Simulation summary

Within r2SCAN, Mg6Ir11B6 (Pmmm) is found to have a Fermi-level DOS including spin-orbit effects of 0.18 per eV per atom and a cohesive energy with SOC of 5.62 eV/atom.

Within r2SCAN, Ir2Si (Fm-3m, no. 225) is found to have a mean imaginary part of the interband dielectric function from 800 to 2500 nm of 20.

Sc6FeCo (I4/mmm, no. 139) was studied in r2SCAN, where its resistivity–mean free path product along the worst axis equals 32.4 ×10⁻¹⁶ Ω m² and its degree of spin polarization of the current equals 87 %.

NaFeF6 (P42nm, no. 102) was studied in r2SCAN+U, where its Nv at 300 K equals 3.5e+20 per cm³, its spacing between the uppermost valence band and the next one of like spin equals 0.00 eV and its energy distance to the opposite-spin VBM equals 0.25 eV.